## (101) Ga4Ba5Se10 surface (Cmme, #67)
r2SCAN results
surface energy γ: 0.33 J m⁻²

## (10-10) V7Ta3Si6 surface (P-62m, #189)
r2SCAN results
surface energy γ: 2.46 J m⁻²

## (100) rock-salt lanthanum monotelluride surface
r2SCAN results
surface energy γ: 0.42 J m⁻²

## (10-11) AlFe4Si3 surface (R3, #146)
r2SCAN results
surface energy γ: 2.02 J m⁻²

## (01-15) Fe8MnTa3 surface (R3m, #160)
r2SCAN results
surface energy γ: 2.92 J m⁻²

## (001) α-dipotassium tetrabromozincate surface
r2SCAN+rVV10 results
surface energy γ: 0.21 J m⁻²

## (11-21) Zn6Au4La surface (P-6m2, #187)
r2SCAN results
surface energy γ: 1.05 J m⁻²

## (130) SnNbTi2 surface (Cmcm, #63)
r2SCAN results
surface energy γ: 1.93 J m⁻²

## (210) PtCaGe surface (Pnma, #62)
r2SCAN results
surface energy γ: 1.02 J m⁻²

## Nb5Si2As (I4/mcm), (103) surface
r2SCAN+rVV10 results
surface energy γ: 2.62 J m⁻²

## (100) LaOS surface (Cmce, #64)
r2SCAN+rVV10 results
remark: may be polar
surface energy γ: 1.94 J m⁻²

## Ru2P (diruthenium phosphide) (Pnma, #62), (210) facet
r2SCAN results
surface energy γ: 1.85 J m⁻²

## KSCN (Pbcm), (100) surface
r2SCAN results
surface energy γ: 0.18 J m⁻²

## (10-2) InAu6Mg3 surface (P21/m, #11)
r2SCAN results
surface energy γ: 0.75 J m⁻²

## (20-1) NiHf4Ge4 surface (C2/m, #12), treated as non-magnetic
r2SCAN results
surface energy γ: 1.48 J m⁻²

## MgCu3 (Pmmn), (001) surface
r2SCAN results
surface energy γ: 1.21 J m⁻²